Computed values

With RPBE, we obtain for the Ta-decorated Σ3(110) twist GB in bcc-Mo (1.19 solutes per nm² of boundary) (remark: the same calculation in r2SCAN missed its lab check; the solute's site lies off the boundary plane) a segregation energy at the most stable site, relative to the most stable site in bulk Mo (negative = bound) of 0.06 eV.